Formula, Case, Theory, Remark, Distance of closest approach (at 1000 eV) [Å], Distance of closest approach (at 3000 eV) [Å]
free pair of neutral cobalt and nickel atoms, "lowest electronic state found, head-on collision, by centre-of-mass energy", scalar-relativistic r²SCAN, not checked against measurements, 0.523, 0.3734
free pair of neutral sulfur and zinc atoms, "lowest electronic state found, head-on collision, by centre-of-mass energy", scalar-relativistic MP2, not checked against measurements, 0.4882, 0.3251